Relaxed structures from a DFT study of the reaction SiHCl3* → SiCl3* + H* on Si-terminated MnP-type RhSi(011) (axes b < a < c) precovered with 3.8 PF3 per nm²

They can include metastable forms and reference structures, such as a clean host or a free molecule. Learned potentials proposed many of the starting structures, and made any amorphous part.

A slab (F18P6Rh48Si48), relaxed in rev-vdW-DF2 with the first 48 atoms held:
120
Lattice="13.2151 0 0 -5.5688 11.9845 0 0 0 25" pbc="T T F"
Si 12.645 1.027 6
Si 5.431 1.414 6
Si 7.949 4.023 6
Si 0.735 4.41 6
Si 3.253 7.019 6
Si 9.255 7.406 6
Si -1.443 10.016 6
Si 4.559 10.403 6
Rh 10.353 0.718 6.726
Rh 1.421 2.201 6.726
Rh 5.657 3.714 6.726
Rh 9.94 5.197 6.726
Rh 0.961 6.71 6.726
Rh 5.244 8.194 6.726
Rh -3.735 9.707 6.726
Rh 0.548 11.19 6.726
Rh 3.475 0.243 6.992
Rh 7.711 1.756 6.992
Rh -1.221 3.239 6.992
Rh 3.015 4.752 6.992
Rh 7.298 6.235 6.992
Rh -1.681 7.748 6.992
Rh 2.602 9.231 6.992
Rh 6.838 10.744 6.992
Si 3.701 2.543 7.718
Si 9.702 2.93 7.718
Si -0.995 5.539 7.718
Si 5.006 5.926 7.718
Si 7.524 8.535 7.718
Si 0.31 8.922 7.718
Si 2.828 11.531 7.718
Si -4.386 11.918 7.718
Si 0.161 2.173 8.795
Si 6.162 2.559 8.795
Si 8.68 5.169 8.795
Si 1.466 5.556 8.795
Si 3.984 8.165 8.795
Si -3.23 8.552 8.795
Si -0.712 11.161 8.795
Si 5.289 11.548 8.795
Rh 6.848 0.35 9.521
Rh 11.084 1.863 9.521
Rh 2.152 3.346 9.521
Rh 6.388 4.859 9.521
Rh -2.544 6.343 9.521
Rh 1.692 7.856 9.521
Rh 5.975 9.339 9.521
Rh -3.004 10.852 9.521
Rh 4.21 1.401 9.74
Rh 8.453 2.911 9.719
Rh -0.476 4.396 9.735
Rh 3.757 5.91 9.735
Rh 8.04 7.398 9.73
Rh -0.948 8.91 9.733
Rh 3.339 10.39 9.725
Rh 7.579 11.903 9.735
Si 9.162 0.679 10.512
Si 1.895 1.097 10.528
Si 4.461 3.677 10.502
Si 10.446 4.083 10.47
Si -0.268 6.701 10.473
Si 5.713 7.1 10.508
Si 8.288 9.672 10.535
Si 1.016 10.084 10.514
Si 5.581 0.454 11.619
Si 11.711 0.782 11.635
Si 0.926 3.436 11.633
Si 7.014 3.774 11.601
Si 9.434 6.493 11.633
Si 2.341 6.769 11.618
Si 4.715 9.466 11.619
Si -2.387 9.778 11.649
Rh 7.723 1.57 12.212
Rh 3.048 4.553 12.223
Rh 7.119 6.189 12.205
Rh 2.433 9.17 12.213
Rh 6.859 10.567 12.241
Rh 3.296 0.18 12.261
Rh -1.373 3.16 12.276
Rh -1.678 7.595 12.269
Rh 9.221 4.175 12.482
Rh 0.324 5.617 12.481
Rh 0.682 1.187 12.827
Rh 5.061 2.6 12.806
Rh 4.474 7.14 12.85
Rh -0.195 10.151 12.828
Rh 4.165 11.6 12.813
Rh 8.84 8.583 12.871
Si 9.919 1.988 12.997
Si 5.281 4.946 12.972
Si -1.983 5.343 13.011
Si 0.571 7.906 13.008
Si 6.499 8.351 12.984
Si 1.838 11.336 12.971
Si 2.739 2.36 13.058
Si -4.154 10.941 13.072
P 0.123 1.607 14.931
P 5.713 2.26 14.899
P 3.795 6.93 14.969
P 8.92 7.867 14.989
P -0.714 10.152 14.993
P 4.365 11.12 14.982
F 6.349 0.925 15.478
F 11.872 1.575 15.533
F 0.528 3.032 15.488
F 6.809 3.253 15.459
F 9.969 6.81 15.524
F 2.374 7.39 15.498
F 3.757 5.479 15.617
F 7.64 7.171 15.621
F 3.479 9.981 15.631
F -1.408 8.892 15.654
F 5.739 10.718 15.66
F -1.629 11.26 15.658
F 9.517 0.28 15.99
F 4.643 2.471 16.046
F 0.498 10.236 16.003
F 0.817 0.746 16.064
F 4.686 7.599 16.085
F -4.116 8.967 16.108
